Within r2SCAN shifted to the HSE06 gap, monoclinic CmP₅ (P2₁/m) is found to have a calculated onset–gap separation (E_onset − E_gap) of 0.67 eV, a direct absorption onset at α = 10 μm⁻¹ of 2.02 eV, an absorption coefficient at 589 nm from direct transitions of 12 per μm and an ideal PCE at 0.5 μm absorber thickness (direct transitions only) of 14.7 %.